At the HSE06+BSE level, beta-Si3N4 (P63/m) (+1.5% biaxial strain in the (0001) plane) shows a binding energy of the lowest direct exciton of 0.430 eV and a refractive index at 589 nm with excitons of 2.064. When unstrained Si3N4 (β, P63/m) is measured, the refractive index is 2.05 (at 589 nm, least principal value). When unstrained Si3N4 (γ, spinel, Fd-3m) is measured, the exciton binding energy is 0.65 eV (approximate). According to HSE06+BSE, CaS2 (I4/mcm) (on the lattice of BaS2) has a binding energy of the lowest direct exciton of 0.500 eV and an energy of the lowest bright exciton of 2.300 eV. At the HSE06+BSE level, trigonal F6Li2Ti (P-31m, no. 162) shows a binding energy of the lowest direct exciton of 3.317 eV, an energy of the lowest bright exciton of 4.490 eV and a refractive index at 589 nm with excitons of 1.666. According to HSE06+BSE, Na2PbI4 (Cmmm) (+2.4% biaxial strain in the (001) plane) has a binding energy of the lowest direct exciton of 0.468 eV, an energy of the lowest bright exciton of 3.388 eV and a refractive index at 589 nm with excitons of 2.426. According to HSE06+BSE, triclinic OS7Si4 (P1, no. 1) has a binding energy of the lowest direct exciton of 0.610 eV and a refractive index at 589 nm with excitons of 2.385. According to HSE06+BSE, rhombohedral CoH6Lu (R-3m, no. 166) (remark: doubtful) has a binding energy of the lowest direct exciton of 0.484 eV. According to G0W0+BSE, tetragonal AsF5K2 (I4mm, no. 107) has a binding energy of the lowest direct exciton of 2.533 eV, an energy of the lowest bright exciton of 5.932 eV and a refractive index at 589 nm with excitons of 1.501. At the HSE06+BSE level, Xe (Pm-3n) shows a binding energy of the lowest direct exciton of 1.555 eV, an energy of the lowest bright exciton of 5.617 eV and a refractive index at 589 nm with excitons of 1.555. Experiment gives Xe (solid, Fm-3m) an exciton binding energy of 1.02 eV (depends on the exciton model applied) and a refractive index of 1.443 (at 546.1 nm, solid at the triple point). According to HSE06+BSE, M-NbO4Y has a binding energy of the lowest direct exciton of 0.879 eV, an energy of the lowest bright exciton of 4.845 eV and a refractive index at 589 nm with excitons of 2.215. At the HSE06+BSE level, tetragonal Ba2F6Mg (I4/mmm, no. 139) (biaxially strained by +1.5% in the (001) plane, cell otherwise fixed) (remark: doubtful: the reference from which the result counts may be unsound) shows a binding energy of the lowest direct exciton of 1.126 eV. At the HSE06+BSE level, rhombohedral BFTe (R3m, no. 160) shows a binding energy of the lowest direct exciton of 0.468 eV, an energy of the lowest bright exciton of 2.938 eV and a refractive index at 589 nm with excitons of 3.009. According to HSE06+BSE, monoclinic Ba2Br2O2Zn (C2/m, no. 12) has a binding energy of the lowest direct exciton of 0.711 eV and a refractive index at 589 nm with excitons of 2.059. According to HSE06+BSE, Na2LiN9 (C2/m) has a binding energy of the lowest direct exciton of 3.437 eV. According to G0W0+BSE, tetragonal K2O4RbRe (I-4, no. 82) (at 10 GPa) has a binding energy of the lowest direct exciton of 2.551 eV and an energy of the lowest bright exciton of 3.601 eV. According to HSE06+BSE, BeO (P42/mnm) (+1.2% biaxial strain in the (100) plane) has a binding energy of the lowest direct exciton of 0.706 eV, an energy of the lowest bright exciton of 8.233 eV and a refractive index at 589 nm with excitons of 1.759. When unstrained BeO (P63mc) is measured, the refractive index is 1.679 (long-wavelength limit, n infinity). When unstrained BeO (wurtzite, P63mc) is measured, the exciton binding energy is 175 meV. At the G0W0+BSE level, Li2SrS2 (P-3m1) shows a binding energy of the lowest direct exciton of 0.671 eV, an energy of the lowest bright exciton of 5.090 eV and a refractive index at 589 nm with excitons of 2.126. According to HSE06+BSE, scheelite-type YVO4 (I41/a) (+1% uniaxial strain along [001]) has a binding energy of the lowest direct exciton of 1.034 eV, an energy of the lowest bright exciton of 3.748 eV and a refractive index at 589 nm with excitons of 2.263. In the lab, unstrained YVO4 (zircon type, I41/amd) shows a refractive index of 1.98 (at 589 nm, synthetic). According to HSE06+BSE, monoclinic NbO7Sr2Ta (Cm, no. 8) has a binding energy of the lowest direct exciton of 1.792 eV, an energy of the lowest bright exciton of 4.296 eV and a refractive index at 589 nm with excitons of 1.914. According to HSE06+BSE, trigonal F6Tl2Zr (P-3m1, no. 164) (at 7.5 GPa) has a binding energy of the lowest direct exciton of 0.818 eV, an energy of the lowest bright exciton of 5.208 eV and a refractive index at 589 nm with excitons of 2.014. At the HSE06+BSE level, HP1-S2Si (uniaxial [010] strain of +0.8%) shows a binding energy of the lowest direct exciton of 0.707 eV and a refractive index at 589 nm with excitons of 2.318. According to HSE06+BSE, ScAlO3 (P21/m) (-3% biaxial strain in the (100) plane) has a binding energy of the lowest direct exciton of 1.309 eV, an energy of the lowest bright exciton of 5.671 eV and a refractive index at 589 nm with excitons of 1.920. At the HSE06+BSE level, rhombohedral KLu2NbO6 (R3, no. 146) (remark: doubtful) shows a binding energy of the lowest direct exciton of 1.166 eV, an energy of the lowest bright exciton of 4.431 eV and a refractive index at 589 nm with excitons of 2.106. According to HSE06+BSE, orthorhombic Al2NbO8Ta (Immm, no. 71) has a binding energy of the lowest direct exciton of 0.600 eV. At the HSE06+BSE level, rhombohedral O6SrTe2 (R3, no. 146) shows a binding energy of the lowest direct exciton of 1.202 eV, an energy of the lowest bright exciton of 3.795 eV and a refractive index at 589 nm with excitons of 2.118. At the G0W0+BSE level, monoclinic BaNb2O6 (C2/m, no. 12) (uniaxial [001] strain of -2.4%) shows a binding energy of the lowest direct exciton of 0.976 eV and a refractive index at 589 nm with excitons of 2.059. According to HSE06+BSE, trigonal Cl3KRb2 (P-3m1, no. 164) (with the lattice vectors of Rb2KBr3) has a binding energy of the lowest direct exciton of 1.298 eV, an energy of the lowest bright exciton of 4.509 eV and a refractive index at 589 nm with excitons of 1.652. At the HSE06+BSE level, LuScO4 (Cm) (on the lattice of LuYO4) (remark: doubtful) shows a binding energy of the lowest direct exciton of 1.482 eV, an energy of the lowest bright exciton of 3.799 eV and a refractive index at 589 nm with excitons of 2.087. At the HSE06+BSE level, orthorhombic O2Si (C2221, no. 20) shows a binding energy of the lowest direct exciton of 1.325 eV and a refractive index at 589 nm with excitons of 1.554. Measurements on O2Si (amorphous) find a refractive index of 1.46 (glass). Measurements on O2Si (α-quartz, P3121) find an exciton binding energy of 0.6 eV (single crystal, approximate, absorption edge minus first exciton peak). At the HSE06+BSE level, tetragonal BaO2 (I4/mmm) shows a binding energy of the lowest direct exciton of 0.926 eV and a refractive index at 589 nm with excitons of 1.912. As measured, it has a refractive index of 1.775 (at 589 nm, middle principal value). At the HSE06+BSE level, tetragonal LiO4RbW (I-4, no. 82) (uniaxial [001] strain of -1.2%) shows a binding energy of the lowest direct exciton of 2.684 eV, an energy of the lowest bright exciton of 4.004 eV and a refractive index at 589 nm with excitons of 1.696. According to G0W0+BSE, cubic Cl6NaRb2Sc (Fm-3m, no. 225) (with the lattice vectors of Rb2NaAlCl6) has a binding energy of the lowest direct exciton of 1.759 eV, an energy of the lowest bright exciton of 6.499 eV, an onset of strong absorption (10 per μm) of 6.324 eV, a reflectance at 589 nm of 6.942 % and a refractive index at 589 nm of 1.716. At the HSE06+BSE level, Cs2HfCl6 (Fm-3m) shows a binding energy of the lowest direct exciton of 1.910 eV, an energy of the lowest bright exciton of 4.108 eV and a refractive index at 589 nm with excitons of 1.868.